Simulation summary

DFT (r2SCAN) predicts that the (010) face of AuAsTe (space group Cm, #8) (film thickness 10.0 Å) has an electronic density of states near the Fermi level (within about 0.2 eV) of 0.350 states/eV per atom. hybrid DFT (HSE06) gives the (10-10) face of Sc<sub>2</sub>Fe<sub>3</sub>Al (space group P6<sub>3</sub>/mmc, #194) (film thickness 12.9 Å) an electronic density of states near the Fermi level (within about 0.2 eV) of 0.458 states/eV per atom, a spin polarization ratio near the Fermi energy of -4.17 % and a largest on-site spin moment of 2.936 Bohr magnetons. DFT (LDA) predicts that AgCu<sub>5</sub> (space group Cmmm, #65) has an electronic density of states near the Fermi level (within about 0.2 eV) of 0.286 states/eV per atom. DFT (PBEsol) predicts that a (110) film of MgTiZn<sub>2</sub> (about 9 Å thick, with aluminum in place of the outermost magnesium) has an electronic density of states near the Fermi level (within about 0.2 eV) of 0.620 states/eV per atom. HISS predicts that V2Fe (space group P-3m1) has an electronic density of states near the Fermi level (within about 0.2 eV) of 0.221 states/eV per atom. HISS predicts that Sr<sub>2</sub>Ag<sub>2</sub>Ga (space group C2/c, #15) has an electronic density of states near the Fermi level (within about 0.2 eV) of 0.498 states/eV per atom. DFT (PBEsol) predicts that the (010) face of K<sub>2</sub>BF<sub>6</sub> (space group Cm, #8) (film thickness 7.8 Å) has an electronic density of states near the Fermi level (within about 0.2 eV) of 0.614 states/eV per atom. DFT (LDA) gives the (110) face of TaCoAl<sub>2</sub> (space group P4/mmm, #123) (film thickness 10.0 Å) an electronic density of states near the Fermi level (within about 0.2 eV) of 0.653 states/eV per atom, a spin polarization ratio near the Fermi energy of -6.29 % and a largest on-site spin moment of 0.430 Bohr magnetons. SCAN gives the (001) face of rock-salt GaTe (space group Fm-3m, #225) (film thickness 17.4 Å) an electronic density of states near the Fermi level (within about 0.2 eV) of 0.354 states/eV per atom. DFT (r2SCAN) gives the (110) face of Ta<sub>5</sub>W<sub>4</sub>Al (space group P4/mmm, #123) (film thickness 4.6 Å) an electronic density of states near the Fermi level (within about 0.2 eV) of 1.168 states/eV per atom. DFT (r2SCAN) gives the (0001) face of Cu<sub>2</sub>Sn<sub>3</sub> (space group R-3c, #167) (film thickness 10.5 Å) an electronic density of states near the Fermi level (within about 0.2 eV) of 0.467 states/eV per atom. DFT (PBEsol) predicts that the (101) face of LaNi<sub>4</sub>Si<sub>2</sub> (space group I4/mcm, #140) (film thickness 12.8 Å) has an electronic density of states near the Fermi level (within about 0.2 eV) of 0.639 states/eV per atom. hybrid DFT (HSE06) predicts that the (100) face of MgPtIn (space group I4mm, #107) (film thickness 5.2 Å) has an electronic density of states near the Fermi level (within about 0.2 eV) of 0.310 states/eV per atom. optPBE-vdW predicts that the (111) face of Zr<sub>6</sub>In<sub>2</sub>N (space group Fm-3m, #225) (film thickness 15.4 Å) has an electronic density of states near the Fermi level (within about 0.2 eV) of 1.298 states/eV per atom. hybrid DFT (HSE06) gives a (110) film of Fe<sub>3</sub>PtNi<sub>2</sub> (~7 Å thick, indexed on the ordered crystal's axes, outermost Fe replaced by Mn) an electronic density of states near the Fermi level (within about 0.2 eV) of 0.360 states/eV per atom, a spin polarization ratio near the Fermi energy of -29.96 % and a largest on-site spin moment of 4.304 Bohr magnetons. DFT (r2SCAN) predicts that TiRu<sub>3</sub>RhAl<sub>3</sub> (space group P4mm, #99) (remark: doubtful) has an electronic density of states near the Fermi level (within about 0.2 eV) of 0.557 states/eV per atom. DFT (r2SCAN) predicts that the (010) face of TaNbMo<sub>2</sub> (space group Cmm2, #35) (film thickness 11.4 Å) has an electronic density of states near the Fermi level (within about 0.2 eV) of 0.775 states/eV per atom. TM gives ZrTiCu (space group P4/nmm, #129) an electronic density of states near the Fermi level (within about 0.2 eV) of 0.679 states/eV per atom. DFT (r2SCAN) gives the (11-20) face of Ta<sub>2</sub>Nb<sub>2</sub>CN (space group P3m1, #156) (film thickness 9.3 Å) an electronic density of states near the Fermi level (within about 0.2 eV) of 0.606 states/eV per atom. DFT (r2SCAN) gives the (100) face of BaBi<sub>5</sub> (space group Immm, #71) (film thickness 10.1 Å) (remark: doubtful) an electronic density of states near the Fermi level (within about 0.2 eV) of 0.487 states/eV per atom. HISS gives the (11-20) surface of Sc4Pt2AgZn (space group R-3m) (11.6 Å film) an electronic density of states near the Fermi level (within about 0.2 eV) of 0.489 states/eV per atom. DFT (LDA) predicts that the (110) face of CaPb (space group P4/mmm, #123) (film thickness 10.1 Å) (remark: doubtful) has an electronic density of states near the Fermi level (within about 0.2 eV) of 0.498 states/eV per atom. TM gives TiRuRhZn (space group P4mm, #99) an electronic density of states near the Fermi level (within about 0.2 eV) of 0.527 states/eV per atom and a ⟨v<sub>F</sub>⟩ of 3.934 10⁵ m/s. vdW-DF-C09 gives the (100) face of PtPd<sub>3</sub>Ag<sub>2</sub> (space group P2<sub>1</sub>/m, #11) (film thickness 7.9 Å) an electronic density of states near the Fermi level (within about 0.2 eV) of 1.139 states/eV per atom.